| formula | space group | case | functional | binding energy of one added H atom [eV] | volume that one added H atom takes up [Å³] | change of the cell's net moment with one H atom added [μB] |
|---|---|---|---|---|---|---|
| CsBiF6 | R-3 | interstitial H | DFT-r2SCAN | 1.27 | 17.4 | 0.00 |
| Hf9Re4Si | P6_3/mmc, #194 | H interstitial defect (H_{i}) | DFT-r2SCAN | 0.48 | 2.3 | 0.00 |